Compound & Space group & Method & Remark & Net moment [μB per atom] \\
\hline
La2VNiO6 & R-3 & PBEsol & not the ground state & 0.25 \\
CrNiIrPt & Pmmm & HISS & - & 1.15 \\